DFT results

MoBaSe3 in P6_3/mmc, at p = 1 GPa / DFT (r2SCAN) / magnetic moment 0.3 μB/atom
Ti2O3 in Ia-3, on the lattice of Mn2O3 / PBEsol+SOC / magnetic moment 0.3 μB/atom
Cr2Ni2AgAu3 in Fmmm / hybrid DFT (HSE06) / magnetic moment 1.4 μB/atom
Hg3CoTi4 in P4/mmm / DFT (LDA) / magnetic moment 0.0 μB/atom
Pt6FeCr in P4/mmm / DFT (r2SCAN) / magnetic moment 1.0 μB/atom
CoRb2F6 in Fm-3m, keeping the Cs2CoF6 lattice / DFT (r2SCAN) / magnetic moment 0.6 μB/atom
Co5Cu in Cmmm / HSE03 / magnetic moment 1.6 μB/atom
NiVO4 in Imma / DFT-PBEsol / magnetic moment 0.0 μB/atom
Al3AgNiCo in P4mm / DFT-PBEsol / magnetic moment 0.1 μB/atom
RuSrBa2S6 in I4/m, at p = 4.5 GPa / DFT-PBEsol / magnetic moment 0.0 μB/atom
IrSnF6 in R-3, keeping the PbIrF6 lattice / hybrid DFT (HSE06) / magnetic moment 0.1 μB/atom
Co4EuP3 in P4/mmm, +1% isotropic strain within the (001) plane / hybrid DFT (HSE06) / magnetic moment 0.9 μB/atom
Co3PtNi4 in Cm / hybrid DFT (HSE06) / magnetic moment 1.2 μB/atom
Co6PtIrSi4 in Pm, -0.5% isotropic strain within the (001) plane / DFT-PBEsol / magnetic moment 0.2 μB/atom
Pt2Ag3NiIr in Cm / hybrid DFT (HSE06) / magnetic moment 0.4 μB/atom
Ni2GdP2 in I4/mmm, under uniaxial strain of +1.6% in the [100] direction / EV93 / magnetic moment 1.4 μB/atom